Computed values

[DFT (PBEsol)] B1 AlN: formation energy from the elements = -1.37 eV/atom [experiment: AlN (P63mc): formation enthalpy -318 kJ/mol (298.15 K)]
[r2SCAN+rVV10] YRhTiO5 (P21/c): mass density = 6.10 g/cm³, decomposition energy (negative if stable) = 5 meV/atom, atomization energy per atom = 6.51 eV/atom
[DFT (PBEsol)] Zn11Cr4TiN16 (P-4): magnetic moment per atom = 0.06 μB/atom
[a learned potential, on a structure that the potential relaxed and DFT didn't] NaSrPbBiTeSe3 (Pmmm): equilibrium volume V_0 from ML force field relaxation only (no DFT relaxation) = 28.65 A^3/atom, MLIP formation energy (MLIP-relaxed structure, no DFT relaxation) = -0.987 eV/atom, MLIP energy above competing phases (MLIP-relaxed structure, no DFT relaxation) = 76 meV/atom
[r2SCAN+rVV10] Mn2SiTe4 (Pnma) (remark: the magnetic order is undecided): largest local moment = 4.40 μB, saturation magnetic polarisation J_s = 0.00 T, energy advantage of parallel spin alignment over the best alternative arrangement = -61 meV per magnetic atom
[r2SCANh] Ra3SrV2W2O12 (R-3): formation energy from the elements = -2.82 eV/atom
[r2SCAN meta-GGA] KTiCd5 (P1): mass density = 6.14 g/cm³, decomposition energy (negative if stable) = 47 meV/atom, atomization energy per atom = 1.62 eV/atom, total density of states (TDOS) at E_F = 0.50 per eV per atom
[r2SCAN meta-GGA] RhSeF (P63mc): formation energy from the elements = -1.13 eV/atom
[r2SCAN meta-GGA] TiTa2ON4 (Pmma), (001)-oriented surface: surface energy σ = 0.98 J m⁻²
[r2SCAN+rVV10] KBiRe2O6 (Pmn21), (210) surface: surface energy σ = 1.08 J m⁻²
[r2SCAN+rVV10] Cu2SiO3(SeO3) (P-1): mass density = 4.24 g/cm³, decomposition energy (negative if stable) = 40 meV/atom, atomization energy per atom = 4.74 eV/atom
[r2SCAN+rVV10] ZrAsF (P1): V/N = 17.4 A^3/atom
[r2SCAN meta-GGA] Li2NiSc2S5 (R-3m): mass density = 3.11 g/cm³, decomposition energy (negative if stable) = 182 meV/atom, atomization energy per atom = 4.60 eV/atom, total density of states (TDOS) at E_F = 0.29 per eV per atom
[PBEsol+DMFT at 600 K with a fixed double counting, paramagnetic] VNiSi (P-62m), double counting: fixed, bands: pbesol, kelvin: 600: DMFT-calculated electronic gap of the paramagnet = 0.0 eV, effective mass enhancement from dynamical mean-field theory = 1.86, DMFT Sommerfeld coefficient per mole of formula units = 16.8 mJ/(mol K²), largest long-lived local moment of the paramagnet along a single axis from dynamical mean-field theory = 0.82 μB, largest unscreened (instantaneous) local moment along one axis within DMFT = 2.05 μB
[r2SCAN meta-GGA] RbKAg2(NO3)2F2 (Imm2): mass density = 3.79 g/cm³, atomization energy per atom = 3.61 eV/atom
[r2SCAN meta-GGA] V2NiCu (P42/mmc): mass density = 7.76 g/cm³, decomposition energy (negative if stable) = 60 meV/atom, atomization energy per atom = 4.55 eV/atom, total density of states (TDOS) at E_F = 0.68 per eV per atom
[r2SCAN+rVV10] MgTaSbO6 (Pmn21): mass density = 6.95 g/cm³, decomposition energy (negative if stable) = 2 meV/atom, atomization energy per atom = 5.94 eV/atom
[r2SCAN meta-GGA] Co2Al2Si (P-4c2), (102) surface, no spin: surface energy σ = 1.73 J m⁻²
[r2SCAN+U+rVV10] FeI3 (Fd-3m): formation energy from the elements = -0.10 eV/atom
[r2SCAN meta-GGA] Sc5Pt2Sb (I4/mcm), no spin: V/N = 21.1 A^3/atom
[r2SCAN+U] CuFeHf2O6 (P-1): V/N = 12.0 A^3/atom
[r2SCAN+rVV10] CdGa2SnAs4 (I-42m): formation energy from the elements = -0.29 eV/atom
[r2SCAN meta-GGA] CaCeBiAuO6 (Pm), (111) surface (remark: may be polar): surface energy σ = 0.96 J m⁻²
[the learned potential PET-MAD, at its own relaxed structure and not DFT's] HfC2O6 (I-42d): MLIP-relaxed volume = 13.47 A^3/atom, MLFF-predicted E_form after MLFF relaxation = -2.086 eV/atom, ΔE_MLIP vs. competing phases (all phases MLIP-relaxed) = 96 meV/atom